First-principles data

compound; symmetry; functional; remark; result
cubic pyrochlore Tb₂Ge₂O₇; -; r2SCAN; -; "shear modulus 124 GPa; E 312 GPa"
InGa₇N₈; Cm, no. 8; r2SCAN+rVV10; -; net magnetization 0.00 μB per atom
Mg₂In₂S₅; P3̄m1, no. 164; evGW0 from r2SCAN; -; minimum vertical QP gap in eigenvalue-only self-consistent GW with fixed W (evGW0) 2.89 eV
BaY₂ZnO₅; I4/mcm, no. 140; r2SCAN; -; ε_elec from r2SCAN 4.29
KCa2LaF8; P4/mmm; r2SCAN; -; heat of formation -4.09 eV per atom
Hf₂NbSi₂; P4/mbm, no. 127; the bands' velocities (r2SCAN, with PBEsol's spin-orbit correction); -; r²SCAN intraband plasma frequency with spin-orbit coupling correction, if any 3.61 eV
Sb₂OSe₂; C2/m, no. 12; r2SCAN+rVV10; -; largest eigenvalue of κ_lat (r2SCAN, phonon BTE, T = 300 K) 4.48 W/m-K
KNaEuNbO₅; P4/nmm, no. 129; r2SCAN; the magnetic order is undecided; net magnetization 0.67 μB per atom